Computed values

Within HSE06-D3(BJ)//r2SCAN+rVV10, the reaction H* + H* → H2(g) (recombinative desorption) at the two atoms of one dimer (In-H and P-H) on otherwise bare InP(001)(2×4) mixed-dimer surface (cell cross-section 2.77 nm² parallel to the surface) (remark: r2SCAN+rVV10 missed its lab check on barriers) is found to have an Ea of 1.42 eV and a ΔE‡_rev (adsorbed products) of 1.08 eV. Within r²SCAN, vacancy-assisted cobalt migration in tantalum heminitride (Ta2N) (space group No. 162) (Ta-site substitutional–vacancy pair, vacancy also on the Ta site) (remark: this method missed its lab check; a lower path may be missing) is found to have an activation energy of diffusion at a fixed vacancy concentration of 2.88 eV. a free-standing (-111) slab of monoclinic (P21/c) ZrO2 with 3 cation layers (each face losing 4 O per 44 Å² and gaining 2 F for every O lost) was studied in one-shot HSE06 on r2SCAN+rVV10 orbitals and geometries (remark: this method missed its lab check; the k-mesh can miss a band edge), where its IE from the bulk valence band edge (two-face mean) equals 10.41 eV. Antimony incorporated on the silicon sublattice (Sb_Si) in sinoite (disilicon dinitride oxide) (lowest-energy configuration for each charge state) was studied in HSE (remark: the supercell may bias an open shell's anisotropy; not checked against measurements), where its CTL (+1/0) referenced to the valence band edge, cell volume changed hydrostatically by -1.5% equals 3.222 eV, its CTL (+1/0) referenced to the valence band edge, cell volume changed hydrostatically by +1.5% equals 3.120 eV, its (+1/0) charge transition level above the VBM at -2% biaxial strain in the (001) plane equals 3.389 eV, its (+1/0) charge transition level above the VBM at +2% biaxial strain in the (001) plane equals 3.046 eV, its (+1/0) charge transition level above the VBM at -1% strain under uniaxial stress along [100] equals 3.238 eV and its (+1/0) charge transition level above the VBM at +1% strain under uniaxial stress along [100] equals 3.087 eV.